gaseous Al(OH)3, name: trihydroxoaluminium
functional: B2GP-PLYP-D3(BJ)//ωB97X-D3(BJ)
remark: not checked against measurements
vertical IP: 12.15 eV
adiabatic ionization energy: 11.01 eV

α-cristobalite SiO2(101) terminated by 4.9 non-geminal single silanol groups per nm², reaction O-H* + RuCpEt(CO)2 → O-Ru(C5H5)(CO)2* + C2H6 (first ligand exchange), 1.63 nm² surface cell
functional: r2SCAN+rVV10
zero-point vibrational energy (ZPVE) correction to the barrier height, measured from the adsorbed state: -0.14 eV
zero-point energy correction to the transition-state energy relative to the separated reactants: -0.14 eV
zero-point vibrational contribution to ΔE_ads in the pre-reaction state: 0.00 eV
ZPE(separated products) − ZPE(separated reactants): -0.04 eV

monolayer MoSSe (Se-Mo-S from bottom to top) on monolayer WSe2 with AbA CbC stacking, stacking written from the bottom layer up, anion sites capitalized, lattice mismatch fully accommodated by strain
functional: rev-vdW-DF2
remark: not checked against measurements
calculated Eg: 1.28 eV

monoclinic (P21/c) Hf0.5Zr0.5O2 with N on 1.56% of the anion sites and F on 1.56% of the anion sites, stress-free, one quasi-random Hf16Zr16O62NF cell
functional: DFT-HSE06
remark: not checked against measurements
smallest of the three pseudocubic lattice parameters: 5.146 Å
intermediate pseudocubic lattice parameter: 5.186 Å
pseudocubic long-axis length: 5.316 Å

surface reaction CH3OH* + F* ⟶ CH3O* + HF* on the Mo(111) slab
functional: harmonic transition-state theory on rev-vdW-DF2
remark: this method missed its lab check on barriers
log10 of the reverse rate constant in s⁻¹ at 300 °C, per site at unit coverages: 12.2

gas-phase reaction Si(CH3)3(NHSi(CH3)3) + Si(OH)(CH3)(OSiH3)2 → Si(CH3)(OSiH3)2(OSi(CH3)3) + Si(CH3)3(NH2), second reactant: a molecular model of a silanol beside a methyl; surface modeled: a low-k organosilicate
functional: ωB97M-V//ωB97X-D3(BJ)
Eckart tunneling correction factor for the highest transition state at 100 °C: 1
Eckart tunneling correction factor for the highest transition state at 200 °C: 1
Eckart tunneling correction factor for the highest transition state at 300 °C: 1
Eckart tunneling correction factor for the highest transition state at 400 °C: 1

non-crystalline In–Ga–Zn oxide with [In]:[Ga]:[Zn] = 3:1:2, O atom (bonded to 3 In and 1 Zn; 2.92 Å from the defect) at interstitial H (charge +1; as a hydroxyl; nearest metals Zn at 2.3 Å, Zn at 2.3 Å, Zn at 2.5 Å, In at 2.6 Å and In at 2.7 Å)
functional: DFT-r2SCAN
remark: such values missed their lab check; a learned potential made the glass
¹⁷O NMR quadrupolar coupling parameter C_Q: 1.32 MHz
electric field gradient asymmetry parameter: 0.47

beta-Ga2O3, C interstitial (C_i), charge +2, C1 symmetry, local vibrational mode: the 3rd highest of 3
functional: RPBE at r2SCAN's lattice
remark: its lab check passed, but had no case like this; may lie within the host's longitudinal optical band
harmonic wavenumber: 804 cm⁻¹